First-principles data

Calculations on B₄P₂AsSb (Pmm2) with r²SCAN yield a lattice constant a of 3.368 Å, a lattice constant b of 6.745 Å and a lattice constant c of 4.793 Å.
Calculations on ZrIrNi (P21/m) with r²SCAN yield a lattice constant a of 4.171 Å, a lattice constant b of 5.026 Å, a lattice constant c of 4.995 Å, a density of 11.94 g/cm³, a mean distance to the nearest neighbour of 2.607 Å and a mean distance from Zr to its 15 nearest neighbours of 3.019 Å.
Calculations on an Y-on-Sc substitution (Y_Sc) in Sc₂IrCo (P4/mmm) (1 in 16) with r²SCAN yield a lattice constant a of 4.540 Å, a lattice constant c of 3.182 Å, a mean distance from the doped site to its 8 nearest neighbours of 2.830 Å and a change in volume per atom of 1.405 %.
Calculations on Zn substituting for Pt in Ti3Pt (Pm-3n) (1 in 8) with r²SCAN yield a lattice constant a of 5.026 Å, a mean distance from the doped site to its 12 nearest neighbours of 2.837 Å and a change in volume per atom of 0.221 %.
Calculations on a Bi-on-Sn substitution (Bi_Sn) (site 2 of 2) in CaLaRu₂Sn₂ (P4mm) (1 in 8) with r²SCAN yield a lattice constant a of 4.595 Å, a lattice constant c of 6.997 Å, a mean distance from the doped site to its 4 nearest neighbours of 2.772 Å and a change in volume per atom of 0.309 %.
With r²SCAN, we obtain for Sc₂PbZrO₆ (R3) a lattice constant a of 5.565 Å and a lattice constant c of 14.62 Å.
With r²SCAN, we obtain for a La-on-Ba substitution (La_Ba) in Ba₂Zn₇In (C222) (1 in 6) a lattice constant a of 6.324 Å, a lattice constant b of 6.385 Å, a lattice constant c of 11.04 Å, a mean distance from the doped site to its 17 nearest neighbours of 3.466 Å and a change in volume per atom of -2.121 %.
Calculations on a Pb-on-Ti substitution (Pb_Ti) in ordered Zr₀.₅Ti₀.₅TaSi₄ (Pmm2) (1 in 4) with r²SCAN yield a lattice constant a of 3.597 Å, a lattice constant b of 3.613 Å, a lattice constant c of 14.49 Å, a mean distance from the doped site to its 10 nearest neighbours of 2.881 Å and a change in volume per atom of 3.804 %.
Calculations on ScHfRuCo (P4mm) with GGA-PBEsol yield a lattice constant a of 3.162 Å, a lattice constant c of 6.240 Å, a density of 10.21 g/cm³, a mean distance to the nearest neighbour of 2.709 Å and a shortest distance between two atoms of 2.684 Å.
With r²SCAN, we obtain for Sr substituting for Ti in Heusler TiCo2Al (Fm-3m) (1 in 8) a lattice constant a of 5.862 Å, a mean distance from the doped site to its 8 nearest neighbours of 2.684 Å and a change in volume per atom of 3.281 %.
With r²SCAN+D3(BJ), we obtain for an In-on-Te substitution (In_Te) (3-fold site) in beta-arsenic telluride (1 in 21) a lattice constant a of 4.063 Å, a lattice constant c of 29.27 Å, a mean distance from the doped site to its 3 nearest neighbours of 2.827 Å and a change in volume per atom of -0.810 %.
Calculations on Sb substituting for Te (site 2 of 2) in BiTe2Br4 (P-1) (1 in 8) with r²SCAN+D3(BJ) yield a lattice constant a of 7.257 Å, a lattice constant b of 7.787 Å, a lattice constant c of 9.268 Å and a change in volume per atom of 1.404 %.
Calculations on a Ti-on-vanadium substitution (Ti_V) (site 3 of 3) in HfV₃In₂C₂ (P3m1) (1 in 12) with r²SCAN yield a lattice constant a of 3.099 Å, a lattice constant c of 13.88 Å, a mean distance from the doped site to its 3 nearest neighbours of 2.120 Å and a change in volume per atom of 0.822 %.
With r²SCAN, we obtain for an Al-on-Zn substitution (Al_Zn) in Y₂Co₂Zn (P4/mbm) (1 in 6) a lattice constant a of 6.932 Å, a lattice constant c of 3.984 Å, a mean distance from the doped site to its 4 nearest neighbours of 2.665 Å and a change in volume per atom of 4.847 %.
With r²SCAN, we obtain for an Al-on-Mg substitution (Al_Mg) in MgAgCl₃ (P-31m) (1 in 6) a lattice constant a of 6.588 Å, a lattice constant c of 6.188 Å, a mean distance from the doped site to its 6 nearest neighbours of 2.352 Å and a change in volume per atom of 1.124 %.
Calculations on SrAg₄ (I4/mmm) with r²SCAN yield a lattice constant a of 4.378 Å, a lattice constant c of 12.11 Å, a density of 7.425 g/cm³, a mean distance to the nearest neighbour of 2.852 Å and a shortest distance between two atoms of 2.678 Å.
With r²SCAN, we obtain for a Cu-on-Ca substitution (Cu_Ca) in CaMnF₆ (R-3) (1 in 4) a lattice constant a of 5.101 Å, a lattice constant c of 13.98 Å, a mean distance from the doped site to its 6 nearest neighbours of 2.033 Å and a change in volume per atom of -5.066 %.
With r²SCAN, we obtain for an Au-on-Ag substitution (Au_Ag) in AgTaS₃ (Cmcm) (1 in 6) a lattice constant a of 3.387 Å, a lattice constant b of 14.20 Å, a lattice constant c of 7.754 Å, a mean distance from the doped site to its 2 nearest neighbours of 2.357 Å and a change in volume per atom of 0.067 %.
With HSE, we obtain for a Cu-on-Li substitution (Cu_Li) in ferroelectric lithium niobate (R3c) (25% Cu) a lattice constant a of 5.167 Å, a lattice constant c of 13.90 Å, a mean distance from the doped site to its 6 nearest neighbours of 2.379 Å and a change in volume per atom of 1.743 %.
With r²SCAN, we obtain for a Pb-on-Ga substitution (Pb_Ga) in PtPdAgGa (P4mm) (1 in 8) a lattice constant a of 2.956 Å, a lattice constant c of 7.160 Å, a mean distance from the doped site to its 12 nearest neighbours of 2.816 Å and a change in volume per atom of 2.353 %.
Calculations on Zn3HgSe2Te2 (Amm2) with GGA-PBEsol yield a lattice constant a of 4.236 Å, a lattice constant b of 8.447 Å, a lattice constant c of 11.93 Å, a density of 6.300 g/cm³, a mean distance to the nearest neighbour of 2.536 Å and a mean distance from Zn to its 4 nearest neighbours of 2.558 Å.
With r²SCAN, we obtain for Se substituting for I in Na4OI2 (I4/mmm) (1 in 10) a lattice constant a of 4.633 Å, a lattice constant c of 15.75 Å, a mean distance from the doped site to its 9 nearest neighbours of 3.089 Å and a change in volume per atom of -1.553 %.
Calculations on a Lu-on-Mg substitution (Lu_Mg) in hexagonal magnesium diboride (1 in 24) with r²SCAN yield a lattice constant a of 3.075 Å, a lattice constant c of 3.525 Å, a mean distance from the doped site to its 12 nearest neighbours of 2.528 Å and a change in volume per atom of 0.876 %.
Calculations on a Zr-on-Ti substitution (Zr_Ti) in Ti₆Al₂N (Fm-3m) (1 in 24) with GGA-PBEsol yield a lattice constant a of 8.133 Å, a mean distance from the doped site to its nearest neighbour of 2.229 Å and a change in volume per atom of 1.090 %.
With r²SCAN, we obtain for a Zn-on-Rh substitution (Zn_Rh) in Ti₂Rh (I4/mmm) (1 in 9) a lattice constant a of 3.053 Å, a lattice constant c of 9.843 Å, a mean distance from the doped site to its 8 nearest neighbours of 2.691 Å and a change in volume per atom of 0.591 %.
Calculations on GaAl₃N₃As (P3m1) with r²SCAN yield a lattice constant a of 3.310 Å and a lattice constant c of 11.09 Å.
With r²SCAN, we obtain for a W-on-Ni substitution (W_Ni) (site 1 of 2) in T′-La438 (1 in 6) a lattice constant a of 4.000 Å, a lattice constant c of 26.30 Å, a mean distance from the doped site to its 4 nearest neighbours of 1.989 Å and a change in volume per atom of 3.512 %.
Calculations on a Zn-on-Pd substitution (Zn_Pd) in La₂CoPdC (P4/mmm) (1 in 6) with r²SCAN yield a lattice constant a of 5.325 Å, a lattice constant c of 3.603 Å, a mean distance from the doped site to its 22 nearest neighbours of 3.706 Å and a change in volume per atom of 0.439 %.
With HSE, we obtain for a Sb-on-Ca substitution (Sb_Ca) in calcium tetraborate (CaB₄O₇) (Pmn2₁) (1 in 4) a lattice constant a of 10.68 Å, a lattice constant b of 4.395 Å, a lattice constant c of 4.208 Å, a mean distance from the doped site to its 5 nearest neighbours of 2.433 Å and a change in volume per atom of 1.875 %.
With GGA-PBEsol, we obtain for CaInVF₆ (P312) a lattice constant a of 5.662 Å and a lattice constant c of 5.655 Å.
With r²SCAN, we obtain for Ti₅Al₁₁ (Pmm2) a lattice constant a of 2.864 Å, a lattice constant b of 4.598 Å and a lattice constant c of 19.61 Å.
With r²SCAN, we obtain for a P-on-N substitution (P_N) in In₄NAs₃ (P-4m2) (1 in 4) a lattice constant a of 4.178 Å, a lattice constant c of 11.65 Å, a mean distance from the doped site to its 4 nearest neighbours of 2.601 Å and a change in volume per atom of 3.172 %.